| compound | symmetry | method | net magnetic moment μ [μB per atom] |
|---|---|---|---|
| NaRuAs | P4/nmm | DFT (r2SCAN) | 0.0 |